r2SCAN+D3(BJ) gives monoclinic C$_{31}$H$_{19}$N$_{3}$ [Cc] (-0.5% isotropic strain within the (001) plane) (remark: doubtful: the cell isn't fully relaxed) a reciprocal of the direction-averaged inverse hole effective mass of 4.201 mₑ and an average in-plane normal stress (+ tensile, − compressive) of -0.012 GPa.